Q: What does r2SCAN+rVV10 give for hexagonal AuY$_6$Sb$_2$ (P$\bar{6}$2m, No. 189)?
A: The DOS at the Fermi level is 0.60 per eV per atom.

Q: What does r²SCAN give for ZrRu4Ga3 (R-3m)?
A: The DOS at the Fermi level is 0.70 per eV per atom.

Task: estimate the r²SCAN result for monoclinic Bi$_2$Rh$_2$Ca (P2$_1$/m, No. 11).
Answer: DOS at the Fermi level 0.60 per eV per atom

Q: What does r²SCAN give for orthorhombic Zn$_2$MgCa$_2$ (Immm, No. 71)?
A: The DOS at the Fermi level is 0.51 per eV per atom.

Task: estimate the r²SCAN result for tetragonal ZnPd$_5$Ta (P4/mmm, No. 123).
Answer: DOS at the Fermi level 0.19 per eV per atom

Task: estimate the r²SCAN result for Zr8CuAg3 (P4/mmm).
Answer: DOS at the Fermi level 0.56 per eV per atom

Q: What does r²SCAN give for tetragonal Ga$_2$PdIrCa (P4/nmm, No. 129)?
A: The DOS at the Fermi level is 0.36 per eV per atom.

Q: What does r²SCAN give for La3Mg (C2/m)?
A: The DOS at the Fermi level is 0.99 per eV per atom.

Q: What does r²SCAN give for cubic Zn$_3$Hf$_3$N (Fd$\bar{3}$m, No. 227)?
A: The DOS at the Fermi level is 0.46 per eV per atom.

Task: estimate the r²SCAN result for monoclinic CoCuOS (P2$_1$/m, No. 11).
Answer: DOS at the Fermi level 0.30 per eV per atom

Task: estimate the r2SCAN+U result for rhombohedral AgMn$_3$B$_4$O$_{12}$ (R32, No. 155).
Answer: DOS at the Fermi level 0.097 per eV per atom

Task: estimate the r²SCAN result for orthorhombic ZrPa$_2$CoS$_5$ (Cmc2$_1$, No. 36).
Answer: DOS at the Fermi level 0.39 per eV per atom

Task: estimate the r²SCAN result for orthorhombic ordered IrSn$_{0.5}$Si$_{0.5}$ (Pmmn, No. 59).
Answer: DOS at the Fermi level 0.25 per eV per atom

Task: estimate the r²SCAN result for orthorhombic Al$_4$PtPdSr$_2$ (Amm2, No. 38).
Answer: DOS at the Fermi level 0.44 per eV per atom

Q: What does r²SCAN give for BaCaGe3 (Cmcm)?
A: The DOS at the Fermi level is 0.37 per eV per atom.

Q: What does r²SCAN give for tetragonal Sn$_2$InHf$_9$ (P4/mmm, No. 123)?
A: The DOS at the Fermi level is 0.58 per eV per atom.

Task: estimate the r²SCAN result for Ba3Zn3In8 (Immm).
Answer: DOS at the Fermi level 0.29 per eV per atom

Q: What does r²SCAN give for tetragonal Rh$_4$Ca$_2$GeAs$_3$ (P$\bar{4}$m2, No. 115)?
A: The DOS at the Fermi level is 0.40 per eV per atom.

Task: estimate the r²SCAN result for tetragonal AgRuAs (P4/nmm, No. 129).
Answer: DOS at the Fermi level 0.21 per eV per atom

Task: estimate the r²SCAN result for L12 In$_3$Yb.
Answer: DOS at the Fermi level 0.40 per eV per atom

Task: estimate the r²SCAN result for G-phase Ni$_{16}$Hf$_6$Si$_7$.
Answer: DOS at the Fermi level 0.50 per eV per atom

Q: What does r²SCAN give for tetragonal AlNi$_{14}$V (P4/mmm, No. 123)?
A: The DOS at the Fermi level is 1.08 per eV per atom.

Task: estimate the r²SCAN result for orthorhombic Ni$_4$Sr$_3$P$_4$ (Immm, No. 71).
Answer: DOS at the Fermi level 0.57 per eV per atom

Q: What does r²SCAN give for rhombohedral La$_2$NSe (R$\bar{3}$m, No. 166)?
A: The DOS at the Fermi level is 0.45 per eV per atom.

Task: estimate the r²SCAN result for TiRhZn (P-3m1).
Answer: DOS at the Fermi level 0.46 per eV per atom

Task: estimate the r2SCAN+rVV10 result for trigonal ZnLaSb (P3m1, No. 156).
Answer: DOS at the Fermi level 0.025 per eV per atom

Task: estimate the r²SCAN result for monoclinic PtMg$_{11}$Sr (C2/m, No. 12).
Answer: DOS at the Fermi level 0.54 per eV per atom

Task: estimate the r²SCAN result for NbW4Cr (P4/mmm).
Answer: DOS at the Fermi level 0.43 per eV per atom

Q: What does r²SCAN give for monoclinic Nb$_4$MgSe$_8$ (C2/m, No. 12)?
A: The DOS at the Fermi level is 0.040 per eV per atom.

Q: What does r²SCAN give for tetragonal SnPt$_7$P$_2$ (I4/mmm, No. 139)?
A: The DOS at the Fermi level is 0.22 per eV per atom.

Task: estimate the r²SCAN result for NbFeGe (P-62m).
Answer: DOS at the Fermi level 0.52 per eV per atom

Q: What does r2SCAN+rVV10 give for orthorhombic AgRbI$_3$ (Cmc2$_1$, No. 36)?
A: The DOS at the Fermi level is 0.11 per eV per atom.